DFT results

Formula & System & Theory & Remark & avg. phonon-defect scattering rate (ΔM only, f = 0.5 THz) [ns⁻¹] & avg. phonon-defect scattering rate (ΔM only, f = 1 THz) [ns⁻¹] & avg. phonon-defect scattering rate (ΔM only, f = 1.5 THz) [ns⁻¹] & avg. phonon-defect scattering rate (ΔM only, f = 2 THz) [ns⁻¹] & avg. phonon-defect scattering rate (ΔM only, f = 3 THz) [ns⁻¹] & avg. phonon-defect scattering rate (ΔM only, f = 4 THz) [ns⁻¹] \\
\hline
bixbyite In2O3 & Sc_In defect, C2-symmetric In site, charge +2, no free-carrier scattering, 1e20 defects/cm³ & r2SCAN + T-matrix and Boltzmann transport & this method missed its lab check on dopants that give free carriers & 0.0057 & 0.086 & 0.42 & 1.3 & 6.8 & 26 \\